Computed values

LaOPZn [P4/nmm, #129], (100) slab, d_slab = 10.0 Å; PBEsol; surface energy 1.0 J/m^2
mercury indium sulfide [Fd-3m, #227], S(Hg)^×, 28-atom supercell, elemental reference states; PET-OMAD-S (machine-learned potential); formation enthalpy 1.7 eV
barium bismuth oxyborate [C2/m, #12], (001) slab, d_slab = 12.8 Å; r2SCAN; electron affinity (EA) 1.6 eV
InGaN2, (100) film, about 8 Å thick ({11-20} on the underlying hexagonal axes), with Al for the outermost In; PBEsol; nearest-neighbor distance averaged over all atoms 1.921 Å; thickness t measured between outermost atomic centres 6.742 Å; nearest-neighbor distance between a substituted site and the rest of the film 1.806 Å
CsCl-type cobalt monosilicide, Cu(Si), 1-in-16 replacement; LDA; DOS near EF (about ±0.4 eV) 0.769 states/eV per atom; spin polarization near EF -10.66 %; total spin magnetic moment of the cell 4.769 μB; largest atomic spin magnetic moment 0.342 μB
TaPt2Si3, (010) film, about 9 Å thick (on the ordered crystal's own axes), with V for the outermost Ta; r2SCAN; theoretical band-gap energy 0.0 eV
CdMgTe2 [R3m, #160], Ag(Mg) (site 1 of 2), 1-in-8 replacement; r2SCAN; cell parameter a 4.590 Å; c 45.24 Å; ⟨dNN⟩ (dopant site, 4-fold coordination) 2.804 Å; relative change in volume per atom -0.397 %
Mg4Pt2Y [P42/mnm, #136], (001) slab, d_slab = 4.4 Å; r2SCAN; E_vac − EF 3.6 eV